At the r2SCAN+D3(BJ) level, a neutral Sn-on-S antisite defect (next to 1 Nb and 2 Sn) in HfNb2S8Sn in P2/m (24-atom cell) shows an average outward displacement of the defect's nearest neighbors of 0.029 Å and a greatest distance moved by any host atom of 0.399 Å.
According to BEEF-vdW, a (10-10)-oriented surface of La2O3Y in P-3m1 (12.1 Å film) has an E_vac − E_F of 3.13 eV.
According to r²SCAN, a (100)-oriented surface of high-pressure O3U (13.0 Å film) has an electron affinity of 5.20 eV.
According to vdW-DF2, the neutral H vacancy in a sheet of ClHLu (24-atom cell) (remark: doubtful) has an E_vac − E_F of 4.05 eV.
According to HSE, La-site Y in Al6IrLa in P4/mmm (1 in 4) has a substitution energy E_sub of 0.55 eV.
At the rMS-RPBEl level, TaMo2Si4 in Amm2 shows a mean density of states in a window of roughly ±0.4 eV centred on E_F of 0.281 states/eV per atom.
According to HSE, AgAu2Se4V in P-42m has a theoretical band gap of 1.15 eV.
According to SOGGA, AgMgRbTe2 in I-4m2 has an ε(0) of 11.3.